First-principles data

Within r²SCAN-L, Ru4IrNiAl4 (P4mm) is found to have a density of states within about 0.2 eV of the Fermi energy of 0.810 states/eV per atom.